DFT results

With r2SCAN+rVV10, we obtain for the reaction Hf(NEtMe)4 → C12H31HfN4* + H* (by C-H scission; Hf(NEtMe)4 = tetrakis(ethylmethylamido)hafnium) at a full inhibitor layer of ethanol (bound by EtOH → C2H5O* + ½ H2; 6.7 per nm²) on bare W(110) (1.48 nm² cell) (remark: an unconfirmed saddle; the inhibitors move aside, over an unknown barrier) a transition-state Bader charge of the reacting C atom of -0.27 e and a transition-state Bader charge of the reacting H atom of -0.22 e.
With r2SCAN+rVV10, we obtain for the reaction [C8H17O3P]H* + RuO4 → [C8H17O3P]ORuO2(OH)* at a full inhibitor layer of octylphosphonic acid (bound by OctPO3H2 + OH* → PC8H18O3* + H2O; 4.1 per nm²), less one molecule per cell, on a-SiO2 (4.1 OH/nm²) (supercell area of 1.45 nm²) (remark: an unconfirmed saddle; one patch of a glass that a learned potential made; the reference layer relaxed to a lower form; the slab has a lower form) a transition-state Bader charge of the reacting C atom of -0.09 e and a transition-state Bader charge of the reacting H atom of 0.41 e.
With r2SCAN+rVV10, we obtain for the reaction HfCp(NMe2)3 → C11H22HfN3* + H* (by C-H scission; HfCp(NMe2)3 = (cyclopentadienyl)tris(dimethylamido)hafnium) at a full inhibitor layer of acetylacetone (enol) (bound by Hacac → C5H7O2* + ½ H2; 2.5 per nm²) on clean ruthenium (0001) surface (supercell area of 1.57 nm²) (remark: the inhibitors move aside, over an unknown barrier) a transition-state Bader charge of the reacting C atom of 0.37 e and a transition-state Bader charge of the reacting H atom of -0.14 e.
Calculations on the reaction Hf(NMe2)4 → C8H23HfN4* + H* (by C-H scission; Hf(NMe2)4 = tetrakis(dimethylamido)hafnium) at a full inhibitor layer of bis(dimethylamino)dimethylsilane (bound by SiMe2(NMe2)2 → SiC6H17N2* + ½ H2; 2.0 per nm²) on clean molybdenum (110) surface (supercell area of 1.54 nm²) with r2SCAN+rVV10 (remark: an unconfirmed saddle; the inhibitors move aside, over an unknown barrier) yield a transition-state Bader charge of the reacting C atom of 0.47 e and a transition-state Bader charge of the reacting H atom of -0.34 e.
Calculations on the reaction Hf(NMe2)4 → C8H23HfN4* + H* (by C-H scission; Hf(NMe2)4 = tetrakis(dimethylamido)hafnium) at a full inhibitor layer of trichloro(propyl)silane (bound by Si(nPr)Cl3 → SiC3H7Cl2* + Cl*; 2.0 per nm²) on bare Cu(111) (1.48 nm² cell) with r2SCAN+rVV10 (remark: an unconfirmed saddle; the inhibitors move aside, over an unknown barrier) yield a transition-state Bader charge of the reacting C atom of 0.54 e and a transition-state Bader charge of the reacting H atom of -0.18 e.